* Rb2PuTa2O7 (space group I4/mmm, tetragonal): DFT (r2SCAN) total DOS at the Fermi energy calculated with SOC 0.35 per eV per atom
* La6FeCoSn2 (space group I4mm): DFT (r2SCAN) total DOS at the Fermi energy calculated with SOC 0.59 per eV per atom
* Ca4Cu3Au (space group Pmm2, orthorhombic): DFT (r2SCAN) total DOS at the Fermi energy calculated with SOC 0.51 per eV per atom
* HgMnF2 (space group R-3m, rhombohedral): r2SCAN+U+rVV10 total DOS at the Fermi energy calculated with SOC 0.014 per eV per atom
* LaAu6Ga4 (space group P-6m2, hexagonal): DFT (r2SCAN) total DOS at the Fermi energy calculated with SOC 0.35 per eV per atom
* Hf6PdGe2 (space group P-62m): DFT (r2SCAN) total DOS at the Fermi energy calculated with SOC 0.71 per eV per atom
* CaPtP (space group P2_13, cubic): DFT (r2SCAN) total DOS at the Fermi energy calculated with SOC 0.18 per eV per atom, binding energy per atom relative to free atoms (SOC included) 4.77 eV/atom
* LiThPt (space group P4/nmm, tetragonal): DFT (r2SCAN) total DOS at the Fermi energy calculated with SOC 0.40 per eV per atom